Computed values

monoclinic MgZn<sub>2</sub>Se<sub>3</sub> [Cm] by hybrid DFT (HSE06) -> cell volume per atom 24.2 Å3/atom
rhombohedral TaZrCN [R3m] by hybrid DFT (HSE06) -> cell volume per atom 11.5 Å3/atom
orthorhombic Ra<sub>3</sub>SrO<sub>4</sub> [Cmmm] by DFT (r2SCAN) -> cell volume per atom 21.9 Å3/atom
MoN2 [P-6m2], +1.5% biaxial strain in the (0001) plane by MACE-MPA-0+D3(BJ) (machine-learned potential) -> cell volume per atom 9.5 Å3/atom
NiWF6 [R-3] by SevenNet-l3i5 (machine-learned potential) -> cell volume per atom 13.6 Å3/atom
tetragonal LuTiSn [P4/nmm] by DFT-PBEsol -> cell volume per atom 22.2 Å3/atom
Al3InAs4 [P-43m], at 1.5 GPa by GFN1-xTB (tight binding) -> cell volume per atom 22.1 Å3/atom
rhombohedral ordered In<sub>0.4</sub>Ga<sub>0.6</sub>N [R3m] by DFT-PBEsol -> cell volume per atom 13.0 Å3/atom
monoclinic CsRb<sub>2</sub>TlCl<sub>4</sub> [P2/m] by PET-OMat-S (machine-learned potential) -> cell volume per atom 38.5 Å3/atom
orthorhombic NiZnGe [Pmmm] by DFT (LDA) -> cell volume per atom 14.2 Å3/atom
tetragonal Co<sub>4</sub>Ga<sub>3</sub>Ge [P4/mmm], +1% uniaxial strain along [110] by HSE12s -> cell volume per atom 14.8 Å3/atom
Nb3Se [Pm-3n] by PET-OMAD-S (machine-learned potential) -> cell volume per atom 16.6 Å3/atom
rhombohedral Au<sub>3</sub>SbSeTe<sub>3</sub> [R3m] by DFT (LDA) -> cell volume per atom 24.5 Å3/atom
InAl2N3 [Imm2] by DFT (r2SCAN) -> cell volume per atom 11.9 Å3/atom
orthorhombic SrPd<sub>2</sub>Al [Pmmn] by DFT (r2SCAN) -> cell volume per atom 22.1 Å3/atom
BaMgSbH [P3m1] by DFT (r2SCAN) -> cell volume per atom 25.8 Å3/atom